- gas-phase reaction InCp + NH3 → In(NH2) + CpH: transition-state theory on ωB97M-V//PBE0-D3(BJ) (remark: not checked against measurements; the saddle lies below the separated products; the barrier from the reactants' complex may be much higher) log10(k_obs/s⁻¹) under pseudo-first-order conditions, 100 Pa co-reactant, 200 °C -9.5, log10(k_obs/s⁻¹) under pseudo-first-order conditions, 100 Pa co-reactant, 300 °C -7.3, log10(k_obs/s⁻¹) under pseudo-first-order conditions, 100 Pa co-reactant, 400 °C -5.8
- reaction Mo(CH2CHCH2)Cp(CO)2* → Mo(cyclo[CCHCHCHCH])(CH2CHCH2)(CO)2* + H* on Mo(110) precovered with 11.4 H per nm², 1.75 nm² cell: harmonic transition-state theory on optB88-vdW//rev-vdW-DF2 (remark: the same calculation in rev-vdW-DF2 missed its lab check on clean surfaces' barriers; may be too fast, as any rise to the separated fragments isn't counted) log10 of the reactive uptake coefficient at 300 °C, excluding site blocking by the layer 0.0
- Ta2C (P-3m1), Mo migration by the vacancy mechanism, on Ta's site, paired with a vacancy of Ta, rich limits set by the pure elements or spontaneous vacancies, ignoring other compounds: RPBE on r²SCAN geometries (remark: the same calculation in r2SCAN missed its lab check; diffusion in real samples may be far faster) Q with thermal equilibrium vacancies (Ta-rich limit) 8.20 eV, Q with thermal equilibrium vacancies (C-rich limit) 7.21 eV
- the aqueous cleavage of the Ge-O bond of Ge(GeH3)3-OH (a cluster model of germanium) by HF2⁻, 3 further explicit waters, etchant at 1 mol/L, associative path: PBE0-D3(BJ)/SMD//B3LYP-D4 (remark: this method missed its lab check) ΔG(separated reactants → reactant complex) at 25 °C 17.8 kJ mol⁻¹, free energy of TS1 with respect to the isolated reactants at 25 °C (Ge–F formation with 2 H transfers) 56.3 kJ mol⁻¹, Gibbs energy change from the separated reactants to the first intermediate (adduct) at 25 °C 33.7 kJ mol⁻¹, ΔG of TS2 vs. separated reactants (H transfer, 25 °C) 49.7 kJ mol⁻¹, relative Gibbs energy of the adduct INT2 (25 °C, separated reactants as zero) 46.8 kJ mol⁻¹, Gibbs free energy of the third transition state (Ge–O cleavage with 2 H transfers) relative to the separated reactants at 25 °C 58.0 kJ mol⁻¹
- amorphous SiOCN with 11 at.% H (Si40O40N18C10H14 model), reaction Si-N + HF → Si-F + H-N of one molecule with one Si-N bond, at one 1.72 Å bond picked as typical, with the attacked Si bonded to 2 O and 2 N, and the leaving N to 3 Si at angles of 118° and 118° to the bond: r²SCAN+rVV10 (remark: the glass is a bond-switching model; the attacked bond doesn't fully break) zero-point energy correction to the reaction energy (relative to the free gas and the empty glass) 0.13 eV
- L12 PdCu3, r2SCAN structure: LAK + Boltzmann transport with a constant mean free path (remark: the same calculation in r2SCAN missed its lab check) ordinary low-field Hall coefficient RH at 295 K (negative for electrons) -0.554 ×10⁻¹⁰ m³/C
- splitting of surface-bound MoCl5 into adsorbed MoCl4 and one chlorine adatom on the silicon-terminated (110) face of Mo3Si precovered with 5.2 iodine atoms per square nanometer, 1.35 nm² cell: rev-vdW-DF2 (remark: this method missed its lab check on clean surfaces' barriers; an adsorbed state may be short-lived) activation energy from the adsorbed reactant 0.42 eV
- gaseous RhCp(CO)(NCMe), NCMe: acetonitrile: PBE0-D3(BJ) shortest Rh-C bond length (center to ligand) 1.819 Å, longest Rh-C bond length, centre to ligand 2.300 Å, central-atom-to-ligand Rh-N distance 1.976 Å, IAO net atomic charge on the central rhodium atom 0.52 e, QTAIM charge on the central Rh 0.51 e
- amorphous InGaZnO4 (cooled at 3 K/ps), In atom (bonded to 5 O at 2.02 to 2.26 Å) (the higher in coupling of 2 such), defect-free, quenched sample 5: HSE06 on r²SCAN geometries (remark: such values missed their lab check, which had only other elements; a learned potential made the glass; the sign means little, as η is near 1) ¹¹⁵In quadrupole coupling C_Q (eQV_zz/h) 204 MHz
- clean RuAl(110), C atom (bonded to 3 H and O) of intact adsorbed MeOH, coverage 1.00 per nm²: PBEsol ΔSCF on r²SCAN+rVV10 geometries (remark: its lab check passed, but had no case like this) C 1s core-level binding energy (CLBE, Fermi-level reference, aligned to one measured peak) 286.44 eV
- monoclinic hafnium dioxide, chromium-for-hafnium substitution, charge 0, spin 1, about C1 symmetry, nucleus: O with 1 Cr at 2.06 Å and 3 Hf at 2.17 to 2.26 Å, 2.06 Å from the atom with the most spin: r²SCAN on HSE06 geometries (remark: in a test radical the isotropic part was over 25% off the all-electron value) ¹⁷O hyperfine coupling (Axx + Ayy + Azz)/3 0.34 MHz, A_dip(¹⁷O) (A∥ = A_iso + 2A_dip) 2.21 MHz
- HF2⁻ attack in aqueous solution that breaks the Si–Si bond of SiH(OH)-Si on a (100)-type edge of a ten-atom silicon cage passivated with hydrogen, 3 further explicit waters, etchant at 1 mol/L, associative path: LC-ωPBE-D3(BJ)/SMD//B3LYP-D4 (remark: this method missed its lab check; the vibrations don't confirm a saddle) Gibbs energy change from the separated reactants to transition state 2 (Si–Si bond scission) at 25 °C 82.2 kJ mol⁻¹
- NH2/NH-terminated amorphous Si3N4 (4.3 NH2/nm², 4.3 NH/nm²), reaction N-H* + Ru(tmm)(CO)3 → N-Ru(CO)3(tmm·H)* (Ru(tmm)(CO)3 = tricarbonyl(trimethylenemethane)ruthenium) at a full inhibitor layer of methanesulfonic acid (bound by MeSO3H + NH2* → CH3SO3* + NH3; 3.4 per nm²), less one molecule per cell,, 1.16 nm² cell: rev-vdW-DF2//r²SCAN+rVV10 (remark: not checked against measurements; its edge-sharing tetrahedra may be unusually reactive; one patch of a glass that a learned potential made; the slab has a lower form) TS energy relative to separated reactants 1.41 eV, ΔE‡ (from the adsorbed state) 2.00 eV, inhibitor-induced shift in transition-state energy (inhibited minus uninhibited surface, each at its best site) 1.03 eV, E(adsorbed products) − E(separated reactants) 0.93 eV
- gaseous Ir(NH3)⁺, triplet, cation of: ammineiridium: ωB97X-D3(BJ) Ir-N internuclear distance 2.054 Å
- reaction CN* → C* + N* on Si-terminated IrSi(011) (axes b < a < c): RPBE//rev-vdW-DF2 (remark: the barrier may be too low, as DFT didn't follow the whole path) activation energy from the adsorbed reactant 3.07 eV
- gas-phase dissociative electron attachment e⁻ + Ta(NtBu)(NH2) → Ta(NH2) + NtBu⁻: B2GP-PLYP-D3(BJ)//ωB97X-D3(BJ) (remark: not checked against measurements; spin-contaminated) reaction threshold energy from thermochemistry at 0 K 5.92 eV